Calculated properties

crystal  space group  case  method  result
orthorhombic HfPdPtSi2Zr  Pmc21  (010)-oriented surface, t_film = 15.1 Å  MACE-MPA-0 (machine-learned potential)  surface energy 1.96 J/m^2
tetragonal scandium indium nitride ScInN2  P4/mmm  (110)-oriented surface, t_film = 11.4 Å  PBEsol  CBM depth below vacuum 3.80 eV
HfZrO4  P21/m  (010) surface, 7.2 Å film  PBE  CBM depth below vacuum 2.20 eV
monoclinic C2GeSi3  C2  -  PBE  volume per atom 13.7 Å^3/atom
orthorhombic strontium copper oxide SrCu2O3  Cmmm  (100)-oriented surface, t_film = 5.9 Å  r2SCAN  mean density of states in a window of roughly ±0.2 eV centred on E_F 0.585 states/eV per atom
rhombohedral sodium tantalum nitride NaTaN2  R-3m  (11-20)-oriented surface, t_film = 4.7 Å  r2SCAN  surface energy 2.29 J/m^2
monoclinic Hf-Ta-Nb-Re compound Hf4Ta3NbRe4  P2/m  -  PBEsol  average nearest-neighbor distance around Nb (CN = 6) 2.691 angstrom; average nearest-neighbor distance around Ta (CN = 6) 2.691 angstrom
monoclinic BrCl3Li4  C2/m  (010)-oriented surface, t_film = 3.6 Å  PET-OMat-S (machine-learned potential)  surface energy 0.18 J/m^2